DFT results

formula	space group	system	method	remark	result
O interstitial in amorphous In<sub>2</sub>O<sub>3</sub>	-	site hosting a peroxo group at defect charge 0, one O bound to two In (2.16, 2.22 Å) and the other to three In (2.11, 2.33, 2.53 Å)	DD-PBE0	a learned potential made the glass; not checked against measurements, and a related check on crystals missed; a single hole may be bound too weakly; one site in one model	transition level below conduction band (0/-1) 0.65 eV; transition level below conduction band (-1/-2) 1.27 eV; transition level above valence band (0/-1) 2.00 eV; transition level above valence band (-1/-2) 1.39 eV
amorphous indium gallium oxide (In:Ga = 1:1 in atomic ratio) with interstitial oxygen	-	at a site where it relaxes in charge state 0 to a peroxide ion, with O–In bonds of 2.26, 2.31 and 2.41 Å on one O and 2.16 and 2.30 Å on the other	DD-PBE0	a learned potential made the glass; not checked against measurements, and a related check on crystals missed; a single hole may be bound too weakly; one site in one model; a lower form of another sort isn't counted	transition level below conduction band (0/-1) 1.00 eV; transition level below conduction band (-1/-2) 1.99 eV; transition level above valence band (0/-1) 2.50 eV; transition level above valence band (-1/-2) 1.51 eV
O vacancy in a-InGaZnO<sub>4</sub>	-	site average	DD-PBE0	a learned potential made the glass; not checked against measurements; some of its traps are shallow in r2SCAN, and may ionise in a larger cell	transition level below conduction band (+2/0) 0.24 eV; transition level below conduction band (+2/0, after any downhill hop at each charge) 0.13 eV
N_O defect in a-In-Ga-O (In/Ga = 1/5)	-	O site originally coordinated by two Ga at 1.86 and 1.89 Å and one In at 2.08 Å	HSE06 (relaxed in HSE06)	a learned potential made the glass; not checked against measurements, and a related check on crystals missed; one site in one model; includes a lasting rearrangement of the glass	transition level below conduction band (+1/0) 2.19 eV; transition level above valence band (+1/-1) 1.65 eV; transition level above valence band (+1/0) 1.10 eV
amorphous indium germanium oxide (In:Ge = 5:1 in atomic ratio) with interstitial hydrogen	-	simulation cell of 155 atoms, sample ID 6	r2SCAN	a learned potential made the glass; not checked against measurements; the RPA puts such levels lower in energy	transition level below conduction band (+1/-1, between each charge's most stable site, counting only the hydride at -1) -1.39 eV; transition level below conduction band (+1/-1, between each charge's most stable site) -1.19 eV
amorphous indium gallium zinc oxide (In:Ga:Zn = 5:1:3 in atomic ratio) with interstitial oxygen	-	site hosting a peroxide anion at net defect charge 0, cation–O distances 1.97 Å (Zn) and 2.35 Å (In) for one atom, 2.11 and 2.16 Å (both In) for the other	DD-PBE0	a learned potential made the glass; not checked against measurements, and a related check on crystals missed; a single hole may be bound too weakly; one site in one model	transition level below conduction band (-1/-2) 1.33 eV; transition level above valence band (-1/-2) 1.45 eV
trigonal Te	P3121	O on Te's site	HSE06	an unsure finite-size correction; a charge may not be stable; spin-orbit coupling matters here, and is left out; this method missed its lab check	transition level below conduction band (0/-2) 0.11 eV
missing oxygen atom in amorphous Ga-Zn oxide with an Ga-to-Zn atomic ratio of 1:1	-	site average	HSE06 (relaxed in HSE06)	a learned potential made the glass; not checked against measurements; the RPA puts such levels lower in energy	transition level below conduction band (+2/0) 0.38 eV; transition level below conduction band (+2/0, after any downhill hop at each charge) 0.19 eV
WO<sub>3</sub>	P2<sub>1</sub>/c	K at an interstitial site (K<sub>i</sub>)	HSE06	a lower state may be missing; a less sure level; the host's gap is unsure; this method missed its lab check	transition level below conduction band (+1/0) 0.19 eV
F_O defect in a-Ga-Zn-O (Ga/Zn = 1/2)	-	mean of 3 sites, 4 Zn neighbours of the replaced O	HSE06	a learned potential made the glass; not checked against measurements; some of its traps are shallow in r2SCAN, and may ionise in a larger cell	transition level below conduction band (+1/-1) -0.57 eV
interstitial O in amorphous In-Ga-Zn oxide (In:Ga:Zn = 1:2:1)	-	at a site where it rests at charge 0 as a peroxide ion, with O bonded to In at 2.11 Å, Zn at 2.11 Å, and O bonded to Ga at 1.85 Å, In at 2.32 Å	DD-PBE0	a learned potential made the glass; not checked against measurements, and a related check on crystals missed; a single hole may be bound too weakly; one site in one model	transition level below conduction band (0/-1) 1.67 eV
ordered Sc<sub>0.125</sub>Al<sub>0.875</sub>N	Cm	La dopant on an Al site (LaAl), chemically ordered alloy, 2a site, 4 N neighbors, mean bond length 1.91 Å	HSE06	less sure for a partly filled d or f shell; a charge may not be stable; the host's gap may be too narrow	transition level below conduction band (0/-1) 0.08 eV
tetragonal PbTiO<sub>3</sub>	-	Y dopant on a Pb site (YPb)	HSE06	the host's gap is unsure; this method missed its lab check	transition level below conduction band (+1/0) 0.27 eV
F_O in amorphous In-Ga-Zn-O (In:Ga:Zn = 1:1:4)	-	O site, original bond lengths 1.82 Å (Ga), 1.90 Å (Zn), 1.94 Å (Zn)	HISS	a learned potential made the glass; not checked against measurements; one site in one model; one of its charges may have a lower form	transition level below conduction band (+1/-1) -0.15 eV
amorphous indium tin oxide (In:Sn = 5:1 in atomic ratio) with interstitial hydrogen	-	simulation cell of 155 atoms, sample ID 5	DD-PBE0	a learned potential made the glass; not checked against measurements	transition level below conduction band (+1/-1, between each charge's most stable site, counting only the hydride at -1) -1.35 eV; transition level below conduction band (+1/-1, between each charge's most stable site) -0.99 eV
Cl_O defect in a-In-Zn-O (In/Zn = 1/3)	-	site average	r2SCAN	a learned potential made the glass; not checked against measurements; some sites trap no further electrons; some of its traps are shallow in r2SCAN, and may ionise in a larger cell	transition level below conduction band (+1/-1) -1.48 eV
amorphous indium tin oxide (In:Sn = 1:1 in atomic ratio) with interstitial hydrogen	-	site average	HISS	a learned potential made the glass; not checked against measurements; some of its traps are shallow in r2SCAN, and may ionise in a larger cell	transition level below conduction band (+1/-1) -0.63 eV; transition level below conduction band (+1/-1, after any downhill hop at each charge) -0.65 eV
monoclinic HfO2	P21/c	Zr on Hf's site	HSE06	less sure for a partly filled d or f shell; the host's gap may be too narrow	transition level below conduction band (0/-1) 0.15 eV
free-standing hexagonal BN monolayer with one N atom replaced by Hf	-	-	rev-vdW-DF2	the conduction band edge is a weakly bound state; its spin or shape changed in this method; such values missed their lab check	transition level below conduction band (+2/+1) 6.10 eV
amorphous indium tin oxide (In:Sn = 9:1 in atomic ratio) with interstitial hydrogen	-	site average	DD-PBE0	a learned potential made the glass; not checked against measurements	transition level below conduction band (+1/-1, counting only the hydride at -1) -1.23 eV
single H trapped at an O vacancy in amorphous In–Y–O with an In:Y cation ratio of 5:1	-	site average	HSE06	a learned potential made the glass; not checked against measurements; the RPA puts such levels lower in energy; some of its traps are shallow in r2SCAN, and may ionise in a larger cell	transition level below conduction band (+1/-1) -0.70 eV; transition level below conduction band (+1/-1, after any downhill hop at each charge) -0.77 eV
rutile TiO<sub>2</sub>	-	B dopant on an O site (BO)	HSE06	an unsure finite-size correction; the host's gap is unsure	transition level below conduction band (+5/+4) 0.12 eV
amorphous indium zinc oxide (In:Zn = 1:1 in atomic ratio) with interstitial oxygen	-	site average	HSE06 (relaxed in HSE06)	a learned potential made the glass; not checked against measurements, and a related check on crystals missed; the RPA puts such levels lower in energy	transition level below conduction band (0/-2) 0.61 eV
amorphous gallium zinc oxide (Ga:Zn = 2:1 in atomic ratio) with interstitial oxygen	-	peroxide site (stable at charge 0), O(1) coordinated by Ga 1.96 Å, Zn 2.02 Å, O(2) by Zn 1.98 Å, Ga 1.98 Å	HSE06 (relaxed in HSE06)	a learned potential made the glass; not checked against measurements, and a related check on crystals missed; one site in one model; includes a lasting rearrangement of the glass	transition level below conduction band (0/-1) 1.25 eV; transition level below conduction band (-1/-2) 2.10 eV; transition level above valence band (0/-2) 1.48 eV; transition level above valence band (0/-1) 1.90 eV; transition level above valence band (-1/-2) 1.06 eV